1. NiAs-type MgTe (P6_3/mmc), biaxial ε_∥ = -1%, (10-10) plane: GGA-PBEsol harmonic average of the effective mass of holes over crystal directions 0.281 m_0, E_strained − E_unstrained 1.585 meV/atom, mean in-plane stress (negative in compression) -0.959 GPa
2. Ca2HfRuO6 (C2/m): GGA-PBE average of the 12 shortest interatomic distances from the Ca site 2.824 Å
3. Co2NiCu2 (Immm): TPSS D(E) averaged from about 0.2 eV below to about 0.2 eV above E_F 0.843 states/eV per atom, spin polarization around the Fermi energy -57.87 %, largest local magnetic moment (spin contribution) 1.593 μ_B
4. La2CoAlO6 (P4/mmm): WC D(E) averaged from about 0.2 eV below to about 0.2 eV above E_F 0.350 states/eV per atom, spin polarization around the Fermi energy -73.08 %
5. Ti4CoIr3Sb4 (P-43m): GGA-PBEsol cell volume per atom 18.4 Å³ per atom
6. Cr2AlC MAX phase (P63/mmc), at 3 GPa: GGA-PBE unit cell dimension a 2.829 Å, lattice parameter c 12.64 Å, mass density 5.422 g/cm^3, average distance from each atom to its closest neighbor 2.128 Å, average of the 3 shortest interatomic distances from the Cr site 1.955 Å; vs lab value: Cr2AlC (P63/mmc) at ambient pressure: a = 2.86, c = 12.8 Å, density 5.24 g/cm³ (theoretical (X-ray) density)
7. BaCo2CN (Fmmm), biaxial ε_∥ = +3%, (001) plane: DFT-LDA theoretical band gap E_g 0.00 eV
8. Sm3La2Fe3Ga2 (I213): GGA-PBE enthalpy of formation -0.14 eV/atom
9. Janus SnSSe (P3m1): PBE+D3(BJ) (remark: without LO-TO splitting) maximum zone-center phonon frequency (no LO-TO splitting) 306 cm-1
10. ZrVSe4 (P4/mmm): PET-OMat-S (machine-learned potential) Hill shear modulus 8.97 GPa, modulus of elasticity (Hill average) 25.97 GPa
11. Co5Pd (R32), uniaxial strain ∥ [1-100]: -3%, transverse dimensions constant: GGA-PBEsol (remark: doubtful) E_strained − E_unstrained 12.84 meV/atom
12. CuFeV4O12 (C2): r²SCAN total magnetic moment per atom 0.28 μB/atom
13. SnCSi6 (P-42m), +2.25% uniaxial strain along [001]: RPBE cell volume per atom 19.5 Å³ per atom
14. SnCd2Se2Te (P3m1): rev-vdW-DF2 mass density 6.689 g/cm^3, average distance from each atom to its closest neighbor 2.919 Å, unit cell dimension a 4.199 Å, lattice parameter c 10.23 Å, average of the 6 shortest interatomic distances from the Cd site 2.922 Å
15. HfSnS2Se2, sheet, uniaxial strain of +1.5% in the sheet plane, transverse to the shortest primitive vector: HSE theoretical minimum direct band gap 1.035 eV
16. BaSrHfSnO6 (P4_2/mmc): MACE-MPA-0 (machine-learned potential) cell volume per atom 14.4 Å³ per atom